DFT results

We ran HSE on La segregated at the SiO$_2$/Si(001) interface on the Si site, graded interface model (1.69×10¹⁴/cm²) (remark: a nearly equal site gives another shift; includes band bending; a lone dopant may differ; an idealized interface; this method failed its lab check) and found that its ΔV$_{dopant}$ (electron energy, SiO$_2$ − Si) is -1.22 eV.
We ran r²SCAN on Bi in place of Ge or Si at the interface of SiO2 on Si0.75Ge0.25(001) (0.83×10¹⁴ per cm²) (remark: includes band bending; an idealized interface; this method failed its lab check) and found that its dopant-induced potential step at the SiO$_2$/Si$_{0.75}$Ge$_{0.25}$ interface (positive when SiO$_2$ bands rise relative to Si$_{0.75}$Ge$_{0.25}$) is -0.36 eV.
When B in place of Si at the interface of SiO2 on Si(110), abrupt model (0.8×10¹⁴ per cm²) is calculated with r²SCAN (remark: a nearly equal site gives another shift; includes band bending; an idealized interface; this method failed its lab check), the ΔV$_{dopant}$ (electron energy, SiO$_2$ − Si) is 0.25 eV.
We ran HSE on Ga in place of Si at the interface of SiO2 on Si(111), graded model (1.95×10¹⁴ per cm²) (remark: includes band bending; an idealized interface; this method failed its lab check) and found that its ΔV$_{dopant}$ (electron energy, SiO$_2$ − Si) is 0.17 eV.
We ran HSE on As segregated at the SiO$_2$/Si(111) interface on the Si site, graded interface model (1.95×10¹⁴/cm²) (remark: a nearly equal site gives another shift; includes band bending; an idealized interface; this method failed its lab check) and found that its ΔV$_{dopant}$ (electron energy, SiO$_2$ − Si) is -0.76 eV.
We ran HSE on Na as an interstitial at the interface of SiO2 on Si(001), abrupt model (1.69×10¹⁴ per cm²) (remark: includes band bending; a lone dopant may differ; an idealized interface; this method failed its lab check) and found that its ΔV$_{dopant}$ (electron energy, SiO$_2$ − Si) is -2.32 eV.
When Cl_i at the SiO$_2$/Si$_{0.75}$Ge$_{0.25}$(001) heterointerface (1.66×10¹⁴/cm²) is calculated with HSE (remark: another sort of site lies lower; a nearly equal site gives another shift; includes band bending; this method puts another site lower; a lone dopant may differ; an idealized interface; this method failed its lab check), the dopant-induced potential step at the SiO$_2$/Si$_{0.75}$Ge$_{0.25}$ interface (positive when SiO$_2$ bands rise relative to Si$_{0.75}$Ge$_{0.25}$) is 0.28 eV.
We ran r²SCAN on F as an interstitial at the interface of SiO2 on Si(001), abrupt model (1.69×10¹⁴ per cm²) (remark: another sort of site lies lower; includes band bending; an idealized interface; this method failed its lab check) and found that its ΔV$_{dopant}$ (electron energy, SiO$_2$ − Si) is 0.36 eV.
When Cu interstitial at the abrupt Si(001)/SiO$_2$ interface (0.84×10¹⁴/cm²) is calculated with r²SCAN (remark: a nearly equal site gives another shift; includes band bending; an idealized interface; this method failed its lab check), the ΔV$_{dopant}$ (electron energy, SiO$_2$ − Si) is -0.21 eV.
When substitutional Al on the Ge site at the GeO$_2$/Ge(001) interface (1.55×10¹⁴/cm²) is calculated with HSE (remark: a nearly equal site gives another shift; includes band bending; a lone dopant may differ; an idealized interface; this method failed its lab check), the ΔV$_{dopant}$ (electron energy, GeO$_2$ − Ge) is 1.94 eV.
We ran r²SCAN on interstitial hydrogen at a graded SiO$_2$/Si(111) interface (0.65×10¹⁴/cm²) (remark: another sort of site lies lower; includes band bending; an idealized interface; this method failed its lab check) and found that its ΔV$_{dopant}$ (electron energy, SiO$_2$ − Si) is -0.30 eV.
When SiO$_2$/4H-SiC(0001) interface with As on the Si site (1.74×10¹⁴/cm²) is calculated with r²SCAN (remark: includes band bending; an idealized interface; this method failed its lab check), the dopant-induced potential step at the SiO$_2$/SiC interface (positive when SiO$_2$ bands rise relative to SiC) is -0.77 eV.